We ran r2SCAN+rVV10 on the H-capped Si(100)-(2×1) dimer surface, one H per dimer atom, after Br substitution of 5.1 H per square nanometre (1.18 nm² supercell) and found that its broken backbonds per supercell is 0.0. We ran r2SCAN+rVV10 on an amorphous HfO2 surface with a starting OH density of 6.7 nm⁻², of which 1.7 nm⁻² has been replaced by fluorine (1.20 nm² supercell) (remark: one patch of a glass that a learned potential made) and found that its broken backbonds per supercell is 0.0. When aluminum (111) surface, bare before adsorption, with 14.5 × 10¹⁴ F atoms/cm² adsorbed (0.83 nm² supercell) is calculated with r2SCAN+rVV10 (remark: a rebuilt layer, which a real surface needn't reach), the broken backbonds per supercell is 23. When a rearranged variant of OH/a-SiO2 after 1.4 Cl-for-OH substitutions per nm² (1.45 nm² supercell) is calculated with r2SCAN+rVV10 (remark: one patch of a glass that a learned potential made), the broken backbonds per supercell is 0.0. We ran r2SCAN+rVV10 on initially bare wurtzite ZnO(10-10), after replacing 1.5 O per nm² by S (1.34 nm² cell) and found that its broken backbonds per supercell is 0.0. We ran r2SCAN+rVV10 on an otherwise bare In2O3(111) slab in the bixbyite structure carrying 6.8 adsorbed HCl per nm² (1.78 nm² supercell) (remark: a rebuilt layer, which a real surface needn't reach) and found that its broken backbonds per supercell is 10. When copper (111) surface, bare before adsorption, with 27.3 × 10¹⁴ F atoms/cm² adsorbed (0.66 nm² supercell) is calculated with r2SCAN+rVV10 (remark: a rebuilt layer, which a real surface needn't reach), the broken backbonds per supercell is 53. We ran r2SCAN+rVV10 on rearranged bare β-Si3N4(0001) after 3-for-1 replacement of nitrogen by fluorine (4.0 N replaced per nm²) (1.50 nm² supercell) (remark: a rebuilt layer, which a real surface needn't reach) and found that its broken backbonds per supercell is 3.